| crystal | case | method | remark | C_Q (e²qQ/h) of ¹⁷O [MHz] |
|---|---|---|---|---|
| amorphous InGaZnO4 | O atom (bonded to 1 In and 3 Ga; to 1 In and 2 Ga without the defect; 3.19 Å from the defect) at interstitial H (charge +1; as a hydroxyl; nearest metals Zn at 2.2 Å, Zn at 2.4 Å, In at 2.5 Å, Ga at 2.7 Å and Ga at 2.8 Å) | LAK on r²SCAN geometries | such values missed their lab check; a learned potential made the glass; the sign means little, as η is near 1 | 2.67 |